Simulation summary

B1 H1 O2 (space group P2_1) / HSE06 hybrid DFT / computed min. direct gap 8.53 eV